First-principles data

## CdTlSb (#62)
r²SCAN+rVV10 results
ΔHf: -0.11 eV/atom

## CuAlO2 (copper aluminum oxide) (#122)
r²SCAN results
ΔHf: -2.08 eV/atom

## FeNi5Al6 (Cmmm)
r²SCAN results
ΔHf: -0.60 eV/atom

## Ba2GaGeN (#11)
r²SCAN+rVV10 results
ΔHf: -0.79 eV/atom

## TmBi2O4Br (#123)
r²SCAN results
ΔHf: -2.21 eV/atom

## PaPu2ZrN4 (P2/m)
r²SCAN results
ΔHf: -1.78 eV/atom

## CaMn2Cl6 (#12)
r²SCAN+U+rVV10 results
ΔHf: -1.98 eV/atom

## Cr2Mn4Ga3N3 (#15)
r²SCAN results
ΔHf: -0.46 eV/atom